| Formula | Space group | Method | Formation energy [eV/atom] |
|---|---|---|---|
| ZnNiCo3O8 | R-3m | r2SCAN+U | -1.05 |
| BeZrN2 | P21/c | DFT-r2SCAN | -1.46 |
| 2H-AuAlO2 | - | DFT-r2SCAN | -2.08 |
| orthorhombic Be2(BF4)F3 | Imm2 | DFT-r2SCAN | -3.28 |
| tetragonal BaFeGe2O6 | I4/mmm | DFT-r2SCAN | -2.02 |
| L10 MgIn | - | DFT-r2SCAN | -0.14 |
| Sc2Pt2Sn | P3m1 | DFT-r2SCAN | -1.18 |
| Fe2NiIrPt | R3m | DFT-r2SCAN | -0.12 |